DFT results

Within PBEsol on rescaled r2SCAN geometries, (111) cleavage with S replacing Rh atoms at the fracture plane in Rh (space group Fm-3m) (4.0 S atoms/nm² (1 per 4 primitive surface cells), charge-neutral supercell, cleaved between atomic layers 2.19 Å apart) (remark: the same calculation in r2SCAN missed its lab check; may be of another magnetic state) is found to have a change in relaxed ideal work of fracture per S atom (energy at the new surface minus that in the bulk, negative if embrittling) of -1.65 eV and a relative change in relaxed work of separation with respect to the pure crystal of -21.7 %.